DFT results

Crystal & Space group & Functional & Result \\
\hline
RbAu₂ & P6/mmm & r2SCAN & net magnetization 0.0 Bohr magnetons per atom \\
Cs₂InGaF₆ & Fm3̄m & HSE06, on r²SCAN's cells & HSE06 bandgap pressure coefficient dE_g/dP -67.2 meV per GPa; V(dE_g/dV) from HSE06 2.77 eV \\
ThZrMn₄ & Cmc2₁ & r2SCAN & bulk elastic modulus 64 GPa \\
Ta₂BSe₂ & P3̄m1 & HSE06+D3 & calculated electronic band gap 0.0 eV \\